Pd2Co3In3 in P-62m by PBEsol => density of states N(E) averaged over approximately E_F ± 0.2 eV 1.146 states/eV per atom, spin polarisation near the Fermi level -70.60 %, maximum atom-resolved spin moment 1.379 μ_B
hafnium indium phosphide Hf₃InP in Cmcm, +2.4% [010] uniaxial strain, lateral dimensions fixed by PBEsol => density of states N(E) averaged over approximately E_F ± 0.2 eV 0.710 states/eV per atom, energy relative to the unstrained structure 5.358 meV atom⁻¹, tension-positive uniaxial stress 3.531 GPa
Ba₂In₇Sn intermetallic in P-4m2, under an applied pressure of 2 GPa by OFR2 (remark: doubtful) => density of states N(E) averaged over approximately E_F ± 0.2 eV 0.271 states/eV per atom
bismuth ruthenium aluminum oxide Bi₂RuAlO₆ in R-3, under biaxial strain of +1.5% in the (0001) plane by PBEsol => density of states N(E) averaged over approximately E_F ± 0.2 eV 0.447 states/eV per atom, spin polarisation near the Fermi level -88.12 %, maximum atom-resolved spin moment 0.726 μ_B, energy relative to the unstrained structure 5.960 meV atom⁻¹, ⟨σ_∥⟩ (tension positive) 5.727 GPa
titanium silicide Ti₂Si in I4/mcm, at the lattice parameters of Ti₂Ge by r2SCAN => density of states N(E) averaged over approximately E_F ± 0.2 eV 0.505 states/eV per atom, Voigt–Reuss–Hill shear modulus 95.10 GPa, Young's modulus (Voigt–Reuss–Hill average) 226.6 GPa, C11 226.5 GPa, C12 86.92 GPa, C13 58.03 GPa
TaMo₈ intermetallic in I4/mmm, under biaxial strain of +0.5% in the (100) plane by optPBE-vdW => density of states N(E) averaged over approximately E_F ± 0.2 eV 0.581 states/eV per atom, energy relative to the unstrained structure 1.080 meV atom⁻¹, ⟨σ_∥⟩ (tension positive) 2.361 GPa
barium tin phosphide Ba₂SnP₂ in Immm by OFR2 => density of states N(E) averaged over approximately E_F ± 0.2 eV 0.220 states/eV per atom
ordered Zr₀.₅Ti₀.₅PdCuAl in P-4m2 by TPSS => density of states N(E) averaged over approximately E_F ± 0.2 eV 0.462 states/eV per atom